Task: estimate the rev-vdW-DF2 result for SiBr2Cl adsorbed on Si-terminated C54-TiSi2(111).
Answer: nearest surface Ti distance from adsorbate Si 2.59 angstrom, nearest-neighbour distance from adsorbate Si to surface Si 2.87 angstrom, adsorbate Cl–Si bond length 2.12 angstrom and maximum Si-Br bond length within the adsorbate 2.34 angstrom